DFT results

An O atom (bonded to 1 In and 2 Ga; 2.94 Å from the defect) at an O vacancy (charge 0; the missing O was bonded to 1 In, 1 Ga and 2 Zn; nearest metals Ga at 1.7 Å, Zn at 1.7 Å, In at 2.6 Å, Zn at 2.8 Å and Ga at 3.7 Å) in InGaZnO4 (amorphous, quench rate = 3 K/ps) was studied in DFT-r2SCAN (remark: such values missed their lab check; a learned potential made the glass), where its C_Q(¹⁷O) equals 5.57 MHz and its asymmetry ηQ of the quadrupole coupling tensor equals 0.09.